## W–O bond cleavage in WO₂(OH)-OWO₂OH (a cluster model of WO₃) by HCl in aqueous solution, via initial addition of the incoming ligand to the metal, 1 M etchant as a preformed complex, 3 added explicit waters
PBE0-D3(BJ)/SMD//B3LYP-D4 results
remark: this method missed its lab check; the change with temperature is unreliable; the metal has fewer neighbors than in many solids, so may react far more easily than its film; the metal may hold too few waters; ωB97M-V's barriers on metals are below measured ones; forms with a further bridge, which can be much lower, were left out
log10 of the per-bond transition state theory rate in s⁻¹ at 80 °C with 1 M preformed etchant complex: 6.2

## the aqueous cleavage of the Zn-O bond of Zn(OH)(H2O)2-OSn(OH)3 (a cluster model of an oxide of In, Ga, Zn or Sn, such as IGZO or ITO) by water, 3 further explicit waters, in pure water, hydrolysis
r2SCAN-D4/SMD//B3LYP-D4 results
remark: this method missed its lab check; the change with temperature is unreliable; the metal has fewer neighbors than in many solids, so may react far more easily than its film; the metal may hold too few waters; ωB97M-V's barriers on metals are below measured ones; forms with a further bridge, which can be much lower, were left out
decadic logarithm of the Eyring–Polanyi rate per bond in s⁻¹ at 80 °C in neat water: 7.9
decadic logarithm of the Eyring–Polanyi rate per bond in s⁻¹ at 160 °C in neat water: 9.0

## ethylenediamine-mediated hydrolysis of the organosilicate low-k model compound Si(OSiH₃)₂(OH)–CH₃ at its Si–C bond in aqueous medium, associative attack at 1 molar etchant, with 3 more water molecules included explicitly
LC-ωPBE-D3(BJ)/SMD//B3LYP-D4 results
remark: this method missed its lab check; the change with temperature is unreliable
base-10 logarithm of the per-bond Eyring rate in s⁻¹ at 80 °C and an etchant concentration of 1 mol L⁻¹: -12.5

## aqueous cleavage of the Si-C bond of Si(OH)2-CH2 in the ring Si(OH)2CH2(SiH2CH2) (a cluster model of SiC or SiCO) by HF, associative attack at 1 molar etchant, with 3 more water molecules included explicitly
r2SCAN-D4/SMD//B3LYP-D4 results
remark: this method missed its lab check; the change with temperature is unreliable
base-10 logarithm of the per-bond Eyring rate in s⁻¹ at 80 °C and an etchant concentration of 1 mol L⁻¹: -1.2